| Formula | Space group | System | Method | DOS within ~0.2 eV of EF [states/eV per atom] | Electron spin polarization in an energy window around EF [%] | Maximum local spin moment [μB] |
|---|---|---|---|---|---|---|
| NiFe | C2/m | (100) facet, thickness t = 12.2 Å | r²SCAN | 0.785 | -64.51 | 3.045 |